GaPSZn in R3m | hybrid DFT (HSE06) | complexity factor of the holes in HSE06 1.3 | hole mass in HSE06, in the lightest direction 0.38 mₑ | hole mass in HSE06, in the heaviest direction 1.93 mₑ | least vertical distance from the holes' band to the next, near its edge, in HSE06 0.06 eV | assured complexity factor of the holes in HSE06 1.3 | assured density-of-states mass of the holes in HSE06 0.61 mₑ
calcium beryllium nitride CaBe2N2 in I4/mcm | hybrid DFT (HSE06) | complexity factor of the holes in HSE06 2.8 | hole mass in HSE06, in the lightest direction 1.80 mₑ | hole mass in HSE06, in the heaviest direction 5.04 mₑ | least vertical distance from the holes' band to the next, near its edge, in HSE06 0.28 eV | assured complexity factor of the holes in HSE06 2.4 | assured density-of-states mass of the holes in HSE06 2.92 mₑ
chalcopyrite BCuS2 | hybrid DFT (HSE06) | complexity factor of the holes in HSE06 0.9 | hole mass in HSE06, in the lightest direction 0.71 mₑ | hole mass in HSE06, in the heaviest direction 0.90 mₑ | least vertical distance from the holes' band to the next, near its edge, in HSE06 0.24 eV | assured complexity factor of the holes in HSE06 0.9 | assured density-of-states mass of the holes in HSE06 0.78 mₑ
orthorhombic As2BaZn2 | hybrid DFT (HSE06) | complexity factor of the holes in HSE06 1.0 | hole mass in HSE06, in the lightest direction 0.18 mₑ | hole mass in HSE06, in the heaviest direction 0.75 mₑ | least vertical distance from the holes' band to the next, near its edge, in HSE06 0.14 eV | assured complexity factor of the holes in HSE06 1.0 | assured density-of-states mass of the holes in HSE06 0.36 mₑ
AsRuTe in P2_1/c | hybrid DFT (HSE06) | complexity factor of the holes in HSE06 1.1 | hole mass in HSE06, in the lightest direction 0.54 mₑ | hole mass in HSE06, in the heaviest direction 1.04 mₑ | least vertical distance from the holes' band to the next, near its edge, in HSE06 0.01 eV | assured complexity factor of the holes in HSE06 1.0 | assured density-of-states mass of the holes in HSE06 0.69 mₑ
BeGeAsP in I212121 | hybrid DFT (HSE06) | complexity factor of the holes in HSE06 0.9 | hole mass in HSE06, in the lightest direction 0.34 mₑ | hole mass in HSE06, in the heaviest direction 0.42 mₑ | least vertical distance from the holes' band to the next, near its edge, in HSE06 0.05 eV | assured complexity factor of the holes in HSE06 0.9 | assured density-of-states mass of the holes in HSE06 0.36 mₑ
Ag2HgSnTe2S2 in C2 | hybrid DFT (HSE06) | complexity factor of the holes in HSE06 0.9 | hole mass in HSE06, in the lightest direction 0.32 mₑ | hole mass in HSE06, in the heaviest direction 0.95 mₑ | least vertical distance from the holes' band to the next, near its edge, in HSE06 0.12 eV | assured complexity factor of the holes in HSE06 0.9 | assured density-of-states mass of the holes in HSE06 0.48 mₑ
gallium arsenide GaAs | hybrid DFT (HSE06) | complexity factor of the holes in HSE06 1.9 | hole mass in HSE06, in the lightest direction 0.38 mₑ | hole mass in HSE06, in the heaviest direction 0.38 mₑ | least vertical distance from the holes' band to the next, near its edge, in HSE06 0.00 eV | assured complexity factor of the holes in HSE06 1.9 | assured density-of-states mass of the holes in HSE06 0.60 mₑ